r2SCAN+U predicts that rhombohedral Tl$_{2}$MgCr$_{3}$F$_{12}$ in R$\bar{3}$m, #166 has an electrons per atom (filled shells, Tl 6s) of 1.9, a band centre from the Fermi level (filled shells, Tl 6s) of -6.11 eV, an electrons per atom (filled shells, Tl 6p) of 0.3, a band centre from the Fermi level (filled shells, Tl 6p) of -6.73 eV, an electrons per atom (filled shells, Cr 3d) of 4.0 and a band centre from the Fermi level (filled shells, Cr 3d) of -4.32 eV.
r2SCAN+rVV10 predicts that triclinic AgS$_{2}$O$_{6}$Cl$_{2}$ in P$\bar{1}$, #2 has a hole density of states mass of 5.8 m_e, an effective density of valence states at 300 K of 3.5e+20 per cm³ and a distance to the next valence band of its spin of 0.01 eV.
r2SCAN gives KMgP in P4/nmm a bulk over shear modulus of 1.51, a longitudinal sound speed of 5.48 km/s, a transverse sound speed of 3.25 km/s, a mean sound speed of 3.60 km/s, a Debye temperature of 367 K and a minimum lattice thermal conductivity of 0.78 W/(m K).
r2SCAN gives Zr5In in P-62m a states at the Fermi level of 0.72 per eV per atom.
r2SCAN predicts that tetragonal AcAg$_{4}$Cd$_{2}$ in I4/mmm, #139 has a states at Fermi level with spin-orbit coupling of 0.47 per eV per atom.
HSE06 predicts that orthorhombic LiTl$_{2}$CoF$_{6}$ in Immm, #71 has a sizes of the largest moments within atomic spheres (Co) of 3.21 μB and a sizes of the largest moments within atomic spheres (F) of 0.11 μB.
r2SCAN+rVV10 shifted to the HSE06 gap predicts that orthorhombic KAuTe in Pmma, #51 has a refractive index at 589 nm (along a) of 4.29, a refractive index at 589 nm (along b) of 2.13 and a refractive index at 589 nm (along c) of 3.37.
r2SCAN+rVV10 predicts that monoclinic Ba$_{6}$RhP$_{2}$Cl$_{3}$ in C2/m, #12 has a volume of 33.9 Å³ per atom.